First-principles data

When the La-Pt-Zn compound LaPt<sub>2</sub>Zn<sub>4</sub> (P4<sub>2</sub>/mnm, No. 136) is calculated with r2SCAN+SOC, the computed VBM–CBM gap is 0.00 eV.
When Ga substituting for B (GaB) (3-fold site) in ruthenium boride (Ru<sub>2</sub>B<sub>3</sub>) (P6<sub>3</sub>/mmc, No. 194) (doped with 4.17% gallium) is calculated with HSE, the near-Fermi-level density of states (DOS, window half-width ≈ 0.4 eV) is 0.157 states/eV per atom.
When Hg substituting for Zn (HgZn) in Cd<sub>2</sub>ZnSSe<sub>2</sub> (P3m1, No. 156) (substitution level 1/4) is calculated with PET-OMAD-S (machine-learned potential), the substitution energy E<sub>sub</sub> is 0.96 eV.
When W substituting for Ta in TaRu3B (Pm-3m) (1 in 8) is calculated with r2SCAN+D3(BJ), the near-Fermi-level density of states (DOS, window half-width ≈ 0.4 eV) is 0.292 states/eV per atom.
When Cs<sub>2</sub>MgZnAg<sub>2</sub>S<sub>4</sub> (C222, No. 21) is calculated with optB88-vdW, the volume is 26.6 Å³/atom.
We ran HSE on Zr<sub>4</sub>GeC<sub>2</sub>S (P-6m2, No. 187) and found that its computed VBM–CBM gap is 0.00 eV.
When the (001) face of iridium indium oxide (IrInO<sub>4</sub>) (P2/c, No. 13) (film 10.6 angstroms in thickness) is calculated with HISS+SOC (remark: doubtful), the computed VBM–CBM gap is 1.63 eV.
We ran GGA-PBEsol on yttrium vanadium oxide (Y<sub>2</sub>VO<sub>5</sub>) (C2/c, No. 15) and found that its largest on-site spin moment is 0.695 μB.
When the (100) face of Ti-Rh-Zn compound TiRh<sub>5</sub>Zn<sub>2</sub> (I4/mmm, No. 139) (film 3.9 angstroms in thickness) is calculated with HSE, the near-Fermi-level density of states (DOS, window half-width ≈ 0.2 eV) is 0.630 states/eV per atom.
When Sr<sub>8</sub>N<sub>4</sub>O (F-43m, No. 216) is calculated with GGA-PBEsol, the formation energy is -0.91 eV/atom.
When a neutral In vacancy (site 1 of 2) in In2GaAl4P7 (Cm) (28-atom cell, from the pure elements) is calculated with r²SCAN (remark: doubtful), the ΔE<sub>f</sub> is 4.55 eV.
We ran HSE on GeHfO<sub>3</sub> (R3m, No. 160) and found that its computed max. energy gap near E<sub>F</sub> is 4.752 eV and its computed E<sub>LUMO</sub> − E<sub>HOMO</sub> is 4.752 eV.
We ran v2-sregTM on the (010) face of silver cadmium bismuth oxide (Ag<sub>3</sub>Cd<sub>2</sub>BiO<sub>6</sub>) (C2/m, No. 12) (film 10.1 angstroms in thickness) and found that its ionisation energy is 5.11 eV.
When the (100) face of Sc<sub>4</sub>AsTe<sub>3</sub> (I4/mmm, No. 139) (film 8.5 angstroms in thickness) is calculated with r2SCAN+SOC (remark: doubtful: it includes the strain energy of another functional's geometry), the E<sub>surf</sub> is 0.43 J/m^2.
We ran HSE on the (100) face of Ca-Pt-Al compound CaPtAl (P4/nmm, No. 129) (film 10.5 angstroms in thickness) (remark: doubtful: it includes the strain energy of another functional's geometry) and found that its E<sub>surf</sub> is 1.08 J/m^2.
When Ce<sub>2</sub>N<sub>2</sub>Se (P-3m1, No. 164) is calculated with HSE, the volume is 18.2 Å³/atom.
We ran HSE on the (110) face of Mg-Zr-Zn compound MgZr<sub>4</sub>Zn (P4/mmm, No. 123) (film 6.6 angstroms in thickness) and found that its near-Fermi-level density of states (DOS, window half-width ≈ 0.2 eV) is 0.762 states/eV per atom.
We ran r²SCAN on CuGeNO (Pmc2<sub>1</sub>, No. 26) and found that its computed VBM–CBM gap is 1.14 eV.
When the (10-10) face of Ti-Ta-Ru-Al compound Ti<sub>2</sub>TaRu<sub>6</sub>Al<sub>3</sub> (P-3m1, No. 164) (film 7.4 angstroms in thickness) is calculated with HSE, the computed VBM–CBM gap is 0.00 eV.
We ran DFT-LDA on the (100) face of Au-Al compound AuAl (Pnma, No. 62) (film 6.2 angstroms in thickness) and found that its E<sub>vac</sub> − E<sub>F</sub> is 4.49 eV.
We ran HSE on Zn substituting for Hg in Ag2HgSiS4 (Pmn21) (1 in 4) and found that its computed max. energy gap near E<sub>F</sub> is 1.863 eV and its computed E<sub>LUMO</sub> − E<sub>HOMO</sub> is 1.863 eV.
We ran rev-vdW-DF2 on a sheet of HgIrCl6 (C2) (1 layer) and found that its E<sub>vac</sub> − E<sub>F</sub> is 6.99 eV.
When Ca<sub>3</sub>SiN<sub>3</sub> (R-3, No. 148) is calculated with PET-OMAD-S (machine-learned potential), the Hill-averaged shear modulus G<sub>H</sub> is 71.60 GPa, the modulus of elasticity (Hill average) is 172.4 GPa, the c<sub>11</sub> is 161.9 GPa, the c<sub>12</sub> is 48.07 GPa, the c<sub>13</sub> is 64.57 GPa and the c<sub>33</sub> is 203.7 GPa.
We ran GGA-PBEsol on a neutral Sb antisite on the Ag site (SbAg) (6-fold site) in lanthanum silver antimonide (LaAg<sub>3</sub>Sb<sub>2</sub>) (P-3m1, No. 164) (periodic cell with 36 atoms) and found that its computed E<sub>LUMO</sub> − E<sub>HOMO</sub> is 0.000 eV.
We ran GGA-PBEsol on a film with its surfaces parallel to the (110) planes of Mn-Co-Pt-Ga compound MnCoPtGa (around 8 Å in thickness) and found that its E<sub>vac</sub> − E<sub>F</sub> is 4.82 eV.
We ran DFT-LDA on the (11-20) face of Zr-Sn compound Zr<sub>2</sub>Sn (P6<sub>3</sub>/mmc, No. 194) (film 10.0 angstroms in thickness) (remark: doubtful) and found that its near-Fermi-level density of states (DOS, window half-width ≈ 0.2 eV) is 0.783 states/eV per atom.
When a neutral vacant Zn site (VZn) in rubidium potassium zinc germanide (RbKZnGe) (Amm2, No. 38) (periodic cell with 32 atoms) is calculated with r²SCAN, the mean radial displacement of the defect's first coordination shell (positive outward) is -1.010 Å and the maximum host-atom displacement Δr<sub>max</sub> is 1.677 Å.
We ran GGA-PBEsol on the Au-Zn-Sn compound Au<sub>3</sub>ZnSn<sub>3</sub> (R-3, No. 148) (remark: without LO-TO splitting) and found that its ω<sub>max</sub>(Γ) is 156 cm⁻¹.
We ran r²SCAN on C substituting for N (CN) (site 5 of 5) in Ga<sub>4</sub>Al<sub>2</sub>N<sub>5</sub>As (P3m1, No. 156) (substitution level 1/15) and found that its unit-cell edge length a is 3.267 Å, its unit-cell edge length c is 16.48 Å, its average of the 4 shortest interatomic distances from the doping site is 1.950 Å and its atomic volume change ΔΩ/Ω<sub>0</sub> is -0.082 %.
When an isolated sheet of ScPoBr (Pmmn, No. 59) (layer number N = 1) is calculated with BEEF-vdW, the formation energy is -1.30 eV/atom.
When GaB<sub>4</sub>As<sub>5</sub> (Cm, No. 8) is calculated with r²SCAN, the unit-cell edge length a is 6.076 Å, the unit-cell edge length b is 17.59 Å and the unit-cell edge length c is 3.487 Å.
We ran HISS on Ni substituting for Pt (NiPt) (8-fold site) in Pt-Au-Zn compound Pt<sub>2</sub>AuZn<sub>7</sub> (P3m1, No. 156) (substitution level 1/6) and found that its near-Fermi-level density of states (DOS, window half-width ≈ 0.4 eV) is 0.254 states/eV per atom.